Calculated properties

At the LDA (VWN) level, Fe3 Mo1 Si2 (space group #123) shows a near-Fermi-level density of states (DOS, window half-width ≈ 0.2 eV) of 0.585 states/eV per atom.
According to HSE06, KCd2GaSe4 (space group I-4) has a calculated band gap of 1.58 eV.